ZrNiRu2B in P4/mmm / r2SCAN / worst-axis ρ0λ 50.1 ×10⁻¹⁶ Ω m² / degree of transport spin polarisation -52 %
MnNiSi in P-62m / r2SCAN / reflectance at 450 nm 49 % / reflectance at 550 nm 47 % / reflectance at 633 nm 48 % / reflectance at 650 nm 49 %
monoclinic KIn₃Cl₄ in No. 13 / r²SCAN+rVV10 / average Bader volume per K atom 20.7 Å3 / average Bader volume per In atom 29.5 Å3 / average Bader volume per Cl atom 31.3 Å3
MgSO4 in Pnma / r2SCAN / average Bader volume per Mg atom 4.9 Å3 / average Bader volume per S atom 3.3 Å3 / average Bader volume per O atom 15.4 Å3
tetragonal K₂CuPdF₆ in No. 139 / r2SCAN / net spin moment 0.0 μB/atom
orthorhombic BaAgZn₂ in No. 59 / r2SCAN / cell volume per atom 26 Å³/atom
hexagonal Ti₂Cu₃Si in No. 194 / r2SCAN / average Bader volume per Ti atom 11.2 Å3 / average Bader volume per Cu atom 13.7 Å3 / average Bader volume per Si atom 15.9 Å3
monoclinic Sr₃Ce₂UP₆ in No. 12 / r²SCAN+rVV10 / free-carrier plasma frequency 0.17 eV / root-mean-square Fermi velocity 0.15 ×10⁵ m/s / ρλ 262 ×10⁻¹⁶ Ω m² / plasma frequency along the direction where it is lowest 0.04 eV / maximum plasma frequency 0.22 eV / product of bulk resistivity and mean free path (ρ0λ) along the optimal axis 169 ×10⁻¹⁶ Ω m²
CsCaPuBr6 in P-31c / r²SCAN+U / 5p-projected electron count per Cs site in the occupied bands 6.0 / VBM-referenced center of mass of the occupied Cs 5p partial DOS -7.38 eV / 6d-projected electron count per Pu site in the occupied bands 1.8 / 5f-projected electron count per Pu site in the occupied bands 5.2 / VBM-referenced center of mass of the occupied Pu 5f partial DOS -0.57 eV / 4p-projected electron count per Br site in the occupied bands 5.5
monoclinic BaZnSbF₇ in No. 14 / r2SCAN / electron mass 7° off the a-axis 2.1 m_0 / electron m* (∥ b) 9.7 m_0 / electron effective mass along a direction 7° from the reciprocal axis c* 19 m_0
trigonal Ba₃ScHf₂O₉ in No. 164 / r2SCAN / magnetisation μ0M 0.053 T / spin polarisation at the Fermi level -93 %
monoclinic La₂YZrP₄ in No. 10 / r2SCAN / shear modulus μ 60.0 GPa / Young modulus 148 GPa / Poisson ratio 0.24 / density 5.07 g/cm3 / B 93.8 GPa / universal elastic anisotropy index 0.67
monoclinic La₃Ag₂Au₄ in No. 12 / r2SCAN / reflectance at 450 nm 46 % / reflectance at 550 nm 52 % / reflectance at 633 nm 64 % / reflectance at 650 nm 67 %
monoclinic Yb₂IrGe₂ in No. 12 / r2SCAN / bare conduction-electron plasma energy Ep 2.70 eV / lowest principal unscreened plasma frequency 1.43 eV / lowest plasmon frequency 15.61 eV / solar absorptance αs (opaque) 49 % / visible transmittance T_vis at a film thickness of 10 nm 33 % / bandwidth of hyperbolic dispersion 0.00 eV
monoclinic K₂UZr₂Te₆ in No. 12 / r²SCAN+rVV10 / cell volume per atom 35 Å³/atom
Ir2InAl in P4/mmm / r2SCAN / bare conduction-electron plasma energy Ep 6.12 eV / lowest principal unscreened plasma frequency 5.73 eV / lowest plasmon frequency 19.55 eV / solar absorptance αs (opaque) 43 % / visible transmittance T_vis at a film thickness of 10 nm 37 % / bandwidth of hyperbolic dispersion 0.00 eV